Calculated properties

ordered Hf0.5Zr0.5O2 [Pc, No. 7], pair made of Ti incorporated on the Hf sublattice and La incorporated on the Hf sublattice, alloy with ordered site occupancies, energetically preferred defect structure taken separately for each charge / DD-r2SCAN (remark: the pair may not be bound; not checked against measurements) / relaxation volume at charge -2, Fermi level at the top of the valence band: 14.6 Å3 / relaxation volume for q = -2, EF at the CBM: 10.3 Å3
reactant complex of the gas-phase abstraction Ru(C2H5)Cp(CO)2 + F → Ru(C2H4)Cp(CO)2 + HF, spin doublet / PW6B95-D3(BJ)//ωB97X-D3(BJ) (remark: not checked against measurements) / enthalpy at 298 K with respect to the infinitely separated reactants: -164.9 kJ mol⁻¹
Rh(acac)(CO)2(ads) → Rh(CO)2(ads) + acac(ads) on Rh(211) at a precoverage of 11.2 H nm⁻², 1.78 nm² cell, acac: acetylacetonate / optB88-vdW//rev-vdW-DF2 (remark: the same calculation in rev-vdW-DF2 missed its lab check on clean surfaces' barriers) / intrinsic activation energy of the surface step, from the adsorbed reactant: 0.40 eV / Ea,app (from the gas-phase reactant): -2.45 eV / ETS(covered) − ETS(clean), both relative to the gas phase: 1.26 eV
cubic Ni3Si (trinickel silicide) [Pm-3m, No. 221], migration of the Sn interstitial / PBEsol on r2SCAN geometries (remark: not checked against measurements; a lower, disordered structure isn't counted) / Em (3D): 1.86 eV / solution energy at the highest saddle point, relative to bulk Sn: 6.98 eV
amorphous-phase Ta3N5, reaction Ta-N + HBr → Ta-Br + H-N of one molecule with one Ta-N bond, single reaction site chosen for low E_product, 1.94 Å bond, first shell of attacked Ta: 5 N, of leaving N: 3 Ta, θ at N = 100° and 102° relative to the bond / r2SCAN+rVV10 (remark: this method missed its lab check on reaction energies; a learned potential made the glass; other bonds change too; the search is unsure in glasses with a metal; the molecule falls apart with no barrier; the attacked bond doesn't fully break) / reaction energy relative to the gas-phase molecule and the pristine glass (negative = exothermic): -0.63 eV
triclinic ordered GeSe0.25S0.75 [P-1, No. 2], C incorporated on the Ge sublattice, at the 2i position of the ordered alloy, a site surrounded by 2 S and 1 Se atoms at 2.47 Å on average / HSE06 (remark: unreliable, as a larger cell changes the relaxation energy greatly) / reorganisation energy λ for electron capture by a centre of charge +1: 0.23 eV / avg. phonon energy (e⁻ capture at q = +1): 26 meV
hexagonal TaSi2 (tantalum disilicide) [P6_222, No. 180], migration of the C interstitial / r2SCAN (remark: not checked against measurements) / [001] migration barrier ΔE_mig without zero-point vibrational energy (ZPVE): 0.82 eV / ZPE-corrected diffusion barrier along [001]: 0.77 eV
amorphous Ga-Zn oxide (Ga:Zn = 2:1), O atom (bonded to 2 Ga and 1 Zn at 1.84 to 2.10 Å) (the higher in coupling of 2 such), defect-free, quenched sample 6 / HSE06 on r2SCAN geometries (remark: such values missed their lab check; a learned potential made the glass) / ¹⁷O quadrupole coupling constant (C_Q): 4.50 MHz